Calculated properties

compound; symmetry; case; method; remark; result
tetragonal BaZn3In; I4mm; -; GGA-PBEsol; without LO-TO splitting; highest optical phonon frequency at Γ 159 cm⁻¹
tetragonal Ti2NbSi2; P4/mbm; -; r²SCAN+SOC; -; atomic volume 15.3 Å³ per atom
tetragonal PtAu4; I4/m; -; HISS; -; atomic volume 16.9 Å³ per atom
orthorhombic Hg4SSe2Te; Pmm2; -; r²SCAN+D3(BJ)-ATM; -; atomic volume 29.6 Å³ per atom
orthorhombic AlGa2B2P5; Imm2; -; GGA-PBEsol; -; compression modulus 106 GPa
InAl5As3P3; P3m1; -1% biaxial strain in the (0001) plane; GFN1-xTB (tight binding); without LO-TO splitting; highest optical phonon frequency at Γ 431 cm⁻¹
chalcopyrite ZnGeSb2; I-42d; -; HSE; -; "calculated minimum direct energy gap 0.489 eV; directionally averaged hole effective mass (harmonic mean) 0.071 mₑ"
orthorhombic CaAg3Al2; Cmmm; -; r²SCAN+D3(BJ)-ATM; -; atomic volume 19.2 Å³ per atom
rhombohedral SrAl2B2O7; R32; -; DFT-LDA; doubtful: it includes the strain energy of another functional's geometry; ΔH_f -3.14 eV/atom
tetragonal PtNi2Co3; P4/mmm; -; PET-OMat-S (machine-learned potential); -; atomic volume 11.8 Å³ per atom
NbAuAl2; P4/mmm; -; rMS-RPBEl; -; atomic volume 16.1 Å³ per atom
Ti5AgAl4; P4/mmm; -; PET-MAD-S 1.6 (machine-learned potential); -; ΔH_f -0.34 eV/atom
Mg2Cd3S5; R-3m; -1% biaxial strain in the (10-10) plane; SCAN0; -; calculated minimum direct energy gap 3.408 eV
Sc2PbTiO6; R3; -; GGA-PBEsol; -; calculated minimum direct energy gap 2.658 eV
InZn; C2/m; -; HISS+SOC; -; "density of electronic states g(E) within roughly 0.2 eV on either side of the Fermi level 0.279 states/eV per atom; average Fermi velocity 15.76 10⁵ m/s"
hexagonal chromium diboride; P63/mmc; -; PBEsol+DMFT; -; "largest screened d-shell local moment in the paramagnetic phase 0.168 Bohr magnetons; largest instantaneous d-shell moment m_inst 1.859 Bohr magnetons; effective mass enhancement 1.215"
triclinic PdS2Cl6; P-1; -; rVV10; without LO-TO splitting; highest optical phonon frequency at Γ 452 cm⁻¹
orthorhombic Cu9Sn2Rh; Immm; -; r²SCAN; -; "density of electronic states g(E) within roughly 0.4 eV on either side of the Fermi level 0.412 states/eV per atom; Γ-point frequency of the computational cell's topmost phonon branch 223.5 cm⁻¹; enthalpy of mixing ΔH_mix from the I4/mmm end members Cu3Sn and Cu3Rh -11.94 meV/atom"
GaAl2P3; C222; -; PET-OMAD-S (machine-learned potential); -; ΔH_f -0.51 eV/atom
Ba2S3; Cmc21; -; HSE; -; calculated band gap 2.77 eV
rhombohedral cesium hexafluoroaurate; R-3m; -0.5% biaxial strain in the (0001) plane; GGA-PBEsol; -; softest optical mode frequency at q = 0 (negative if unstable) -30.52 cm⁻¹
tetragonal Mg6ZnO7; I4/mmm; +0.8% biaxial strain in the (110) plane; r²SCAN; -; "elastic strain energy 1.110 meV/atom; mean biaxial stress (tension positive) 2.600 GPa"
tetragonal Ta2Au2In; I4/mmm; on the lattice of Ta2Rh2In; vdW-DF-cx; -; calculated band gap 0.00 eV
rhombohedral molybdenum; R-3m; -; HISS; -; "density of electronic states g(E) within roughly 0.2 eV on either side of the Fermi level 0.824 states/eV per atom; average Fermi velocity 6.064 10⁵ m/s"